Simulation summary

diamond (C), complex of a substitutional magnesium atom and a substitutional boron atom, energetically preferred configuration in each charge state
functional: DD-r2SCAN
relaxation volume at charge -1, Fermi level at the top of the valence band: 11.2 Å3
V_rel (q = -1, E_F = CBM): 10.3 Å3
strain derivative of the defect formation energy, dE_f/dε, for biaxial tension in the (001) plane, q = -1, E_F at the VBM: -586 meV/%
rate of change of the formation energy with uniaxial-stress tensile strain along [110], q = -1, Fermi energy at the valence band edge, lowest value over orientations: -336 meV/%
upper limit over orientations of the formation energy vs. tensile strain slope, uniaxial stress along [110], charge -1, Fermi energy at the valence band edge: -244 meV/%

monoclinic HfO₂ (P2₁/c), complex of the fluorine interstitial and silicon incorporated on the hafnium sublattice, energetically preferred configuration in each charge state
functional: DFT (r2SCAN)
remark: not checked against measurements
relaxation volume at charge -1, Fermi level at the top of the valence band: 17.3 Å3
V_rel (q = -1, E_F = CBM): 16.4 Å3
strain derivative of the defect formation energy, dE_f/dε, for biaxial tension in the (001) plane, q = -1, E_F at the VBM: -147 meV/%
dE^f/dε under [100] uniaxial tension, charge state -1, E_F = E_V: -136 meV/%

beta-Si3N4 (P63/m), O on N's site, in its lowest form at each charge
functional: DD-r2SCAN
remark: not checked against measurements
relaxation volume at charge +1, Fermi level at the top of the valence band: -1.3 Å3
V_rel (q = +1, E_F = CBM): 1.0 Å3
strain derivative of the defect formation energy, dE_f/dε, for biaxial tension in the (001) plane, q = +1, E_F at the VBM: 34 meV/%
dE^f/dε under [100] uniaxial tension, charge state +1, E_F = E_V: 10 meV/%

4H-SiC (P63mc), Mo on Si's site, in its lowest form at each charge
functional: hybrid DFT (HSE06)
remark: not checked against measurements
V_rel (q = 0): 7.3 Å3
strain derivative of the formation energy in charge state 0 under tensile biaxial strain in the (001) plane: -230 meV/%
slope of defect formation energy vs. axial tensile strain, uniaxial stress in the [100] direction, q = 0: -91 meV/%

wurtzite AlN (P63mc), K on Al's site, in its lowest form at each charge
functional: DD-r2SCAN
remark: not checked against measurements
relaxation volume at charge -2, Fermi level at the top of the valence band: 17.2 Å3
V_rel (q = -2, E_F = CBM): 3.1 Å3
strain derivative of the defect formation energy, dE_f/dε, for biaxial tension in the (001) plane, q = -2, E_F at the VBM: -596 meV/%
dE^f/dε under [100] uniaxial tension, charge state -2, E_F = E_V: -212 meV/%

alpha-Al₂O₃ (R3̄c), tungsten interstitial, energetically preferred configuration in each charge state
functional: DD-r2SCAN
remark: the same atoms are lower as another defect; a doubtful state; not checked against measurements
relaxation volume at charge +4, Fermi level at the top of the valence band: 24.5 Å3
V_rel (q = +4, E_F = CBM): 56.7 Å3
strain derivative of the defect formation energy, dE_f/dε, for biaxial tension in the (001) plane, q = +4, E_F at the VBM: -237 meV/%
dE^f/dε under [100] uniaxial tension, charge state +4, E_F = E_V: -83 meV/%

diamond cubic Si (Fd-3m), interstitial H, in its lowest form at each charge
functional: DD-r2SCAN
relaxation volume at charge -1, Fermi level at the top of the valence band: 0.5 Å3
V_rel (q = -1, E_F = CBM): 3.2 Å3
strain derivative of the defect formation energy, dE_f/dε, for biaxial tension in the (001) plane, q = -1, E_F at the VBM: -4 meV/%
rate of change of the formation energy with uniaxial-stress tensile strain along [110], q = -1, Fermi energy at the valence band edge, lowest value over orientations: -10 meV/%
upper limit over orientations of the formation energy vs. tensile strain slope, uniaxial stress along [110], charge -1, Fermi energy at the valence band edge: 6 meV/%

α-quartz SiO2 (P3221), interstitial H next to interstitial O, in its lowest form at each charge
functional: DFT (r2SCAN)
remark: not checked against measurements
V_rel (q = 0): 19.1 Å3

monoclinic Ga₂O₃, lithium incorporated on the gallium sublattice, energetically preferred configuration in each charge state
functional: DFT (r2SCAN)
remark: not checked against measurements
relaxation volume at charge -1, Fermi level at the top of the valence band: 1.1 Å3
V_rel (q = -1, E_F = CBM): -6.1 Å3

hexagonal La2O3 (P-3m1), Hf on La's site, in its lowest form at each charge
functional: DD-r2SCAN
remark: not checked against measurements
relaxation volume at charge -1, Fermi level at the top of the valence band: -2.0 Å3
V_rel (q = -1, E_F = CBM): -2.5 Å3
strain derivative of the defect formation energy, dE_f/dε, for biaxial tension in the (001) plane, q = -1, E_F at the VBM: -2 meV/%
rate of change of the formation energy with uniaxial-stress tensile strain along [100], q = -1, Fermi energy at the valence band edge, lowest value over orientations: -63 meV/%
upper limit over orientations of the formation energy vs. tensile strain slope, uniaxial stress along [100], charge -1, Fermi energy at the valence band edge: 32 meV/%

Al3Sc (Pm-3m), interstitial H, another low site, H next to 6 Al, 2.04 Å from the nearest ideal Al site
functional: DFT (r2SCAN)
remark: rough, from a coarse k-mesh
relaxation volume: 2.7 Å3

CoSi2 (Fm-3m), Mn on Co's site
functional: DFT (r2SCAN)
relaxation volume in a 192-site supercell: 4.8 Å3
minimum interatomic distance between the defect atom and Si: 2.36 Å
Bader charge of the Mn defect atom: -0.26 e
Mn defect site moment along the supercell's total magnetic moment: 1.84 Bohr magnetons

GaN, mercury incorporated on the gallium sublattice, energetically preferred configuration in each charge state
functional: DFT (r2SCAN)
remark: not checked against measurements
relaxation volume at charge +1, Fermi level at the top of the valence band: 9.8 Å3
V_rel (q = +1, E_F = CBM): 15.5 Å3
strain derivative of the defect formation energy, dE_f/dε, for biaxial tension in the (001) plane, q = +1, E_F at the VBM: -140 meV/%
rate of change of the formation energy with uniaxial-stress tensile strain along [100], q = +1, Fermi energy at the valence band edge, lowest value over orientations: -47 meV/%
upper limit over orientations of the formation energy vs. tensile strain slope, uniaxial stress along [100], charge +1, Fermi energy at the valence band edge: -47 meV/%

alpha-Ti (P6₃/mmc), tin–vacancy pair, ground-state configuration along the migration path
functional: DFT (r2SCAN)
remark: a rival form or path lies close; the same calculation in PBEsol missed its lab check
relaxation volume: -3.0 Å3